titanium monosilicide (TiSi) (space group Pnma), bound H–vacancy pair, with the vacancy on the Ti site, by PBEsol on rescaled r2SCAN geometries (remark: not checked against measurements) => common logarithm of the vacancy content per matrix atom that puts half of the H in H–vacancy complexes at 100 °C -3.8, common logarithm of the vacancy content per matrix atom that puts half of the H in H–vacancy complexes at 400 °C -2.3, common logarithm of the vacancy content per matrix atom that puts half of the H in H–vacancy complexes at 800 °C -1.6